Calculated properties

- NiSn4 [I4/mmm], +2.4% biaxial strain in the (001) plane, other dimensions held: HSE06 (remark: without LO-TO splitting) highest phonon wavenumber at q = 0 (without LO–TO splitting) 154 cm^-1
- Hf3Mo [Immm], on the lattice of Ti3Mo: r2SCAN density of states within about 0.2 eV of the Fermi energy 0.953 states/eV per atom, mean Fermi speed 4.468 10⁵ m/s
- monoclinic scandium sesquioxide, -1.5% uniaxial strain along [001]: HSE06 theoretical E_g^dir 5.534 eV [measured: unstrained Sc2O3 (cubic, Ia-3): band gap = 6.0 eV]
- copper gallium sulfide Cu2GaS3 [Cm]: r2SCAN unit cell dimension a 6.465 Å, cell parameter along the b axis 11.18 Å, unit cell dimension c 3.667 Å, calculated density 4.458 g/cc, mean nearest-neighbour distance 2.266 Å, mean bond length at the Ga site for 4-fold coordination 2.293 Å
- lithium magnesium hydride LiMgH3 [R3c]: r2SCAN+D3(BJ) relative permittivity ε_r (electronic contribution, averaged over directions) 3.628, mean long-wavelength refractive index 1.905, n_e − n_o 0.011
- Hf3TiC2Ge2 [P3m1]: PBEsol Hill shear modulus 102.4 GPa, E_VRH 254.3 GPa, second-order elastic constant C11 284.9 GPa, second-order elastic constant C12 84.01 GPa, second-order elastic constant C13 113.8 GPa, second-order elastic constant C33 285.1 GPa
- Ta3Mg [P4/mmm]: HISS (remark: without LO-TO splitting) highest phonon wavenumber at q = 0 (without LO–TO splitting) 287 cm^-1
- Ga2Al3O8 [C2/m], +1% biaxial strain in the (010) plane: PBEsol density of states within about 0.4 eV of the Fermi energy 0.399 states/eV per atom, strain-induced change in total energy 2.164 meV/atom, direction-averaged in-plane stress σ_ip (positive for tension) 3.367 GPa
- magnesium thallium indium chloride MgTlInCl4 [Cm]: r2SCAN+SOC m_e* 0.78 mₑ
- Ti2AgAl3 intermetallic [Cmmm], -1.5% biaxial strain in the (010) plane: PET-OMat-S (machine-learned potential) strain-induced change in total energy 3.877 meV/atom, direction-averaged in-plane stress σ_ip (positive for tension) -2.809 GPa
- 10H-carborundum [P3m1], +1% biaxial strain in the (10-10) plane: r2SCAN low-frequency dielectric constant 10.0 [measured: unstrained SiC (phase not stated): static permittivity = 9.72 (single crystal, infrared Lorentz oscillator parameter)]
- Mg3CuGa2Al3 [P-62m]: rev-vdW-DF2 cell volume per atom 17.5 A^3/atom
- Y3Ir2Cu intermetallic [P4/mmm]: BLYP (remark: doubtful) density of states within about 0.2 eV of the Fermi energy 0.641 states/eV per atom
- NbMnFeSn intermetallic [F-43m]: optPBE-vdW longitudinal wave speed c_L in a polycrystal 5.975 km s⁻¹, speed of sound (shear waves, polycrystal) 3.283 km s⁻¹, Debye characteristic temperature from elastic data 445.8 K
- AlBAs2 [R3m]: CHGNet 0.3.0 (machine-learned potential) lowest optical phonon frequency at Γ (imaginary shown as negative) 51.50 cm^-1
- BaSrH3Br [C2/m]: WC hole eff. mass (directional harmonic avg.) 0.301 mₑ, Ba2H3Br–Sr2H3Br mixing energy (P-3m1 endmembers as reference) 5.835 meV/atom